First-principles data

Calculations on the reaction Zn-O-H* + Ti(OMe)4 → Zn-O-Ti(OMe)3* + MeOH (next cycle's ligand exchange; following O-H* + ZnMe2 → O-ZnMe* + CH4 and then O-ZnMe* + H2O → O-Zn(OH)* + CH4; the grafted Zn is bonded to one O and one OH of the surface) on α-cristobalite SiO₂(101) surface with 4.9 single silanol groups/nm² (slab area 1.63 nm² per cell) with r2SCAN+rVV10 yield a ΔE_ZPE for the forward barrier from the adsorbed state of -0.11 eV, a ZPE(TS) − ZPE(separated reactants) of -0.07 eV, a zero-point energy correction to the adsorption energy before reaction of 0.04 eV and a ZPE correction to the reaction energy from separated reactants to separated products of -0.01 eV.
With r2SCAN+rVV10, we obtain for the reaction PH2* → PH* + H* (decomposition of an adsorbed fragment; the group's H moves to a surface Ge atom that is two bonds from its site, and its P atom bonds to a surface Ge atom that is two bonds from its site) at the two atoms of one dimer (Ge-PH2 and Ge-H) on otherwise clean Ge(001)-2×1, strained by −3.0% in its plane (2.41 nm² cell) a ZPVE correction to the activation barrier of -0.13 eV and a change in zero-point energy on reaction of -0.02 eV.
Calculations on the ligand transfer O* + TaF5 → O-TaF4* + F*, which hands F to a top Hf atom (originally bonded to 6 O) on clean (1̄11) facet of m-HfO₂ (1.31 nm^2 surface supercell) with r2SCAN+rVV10 yield a zero-point vibrational energy correction to the barrier from the adsorbed state of 0.00 eV, a zero-point vibrational energy correction to the TS energy, with separated reactants as the zero of energy of 0.04 eV, a zero-point correction to the adsorption energy before reaction of 0.04 eV and a zero-point vibrational energy correction to the reaction energy, separated reactants to product of 0.06 eV.
With r2SCAN+rVV10, we obtain for the etch step *OH + *OH → *O + H2O(g) (H2O forming from OH and a neighbouring OH; once the site has reacted with 2 HCl) on bare rutile GeO2(110) (1.07 nm² cell) (remark: sensitive to the slab's thickness; the initial surface may have a lower form) a ZPE correction to E_a of -0.14 eV and a zero-point correction to the reaction energy to the separated products of -0.14 eV.